Computed values

A Zn atom (bonded to 4 O at 1.90 to 2.10 Å) in amorphous InGaZnO4 of low density (5.53 g/cm³) (defect-free, quenched sample 8) was studied in LAK on r2SCAN geometries (remark: such values missed their lab check; a learned potential made the glass), where its quadrupole coupling C_Q of ⁶⁷Zn equals 25.3 MHz.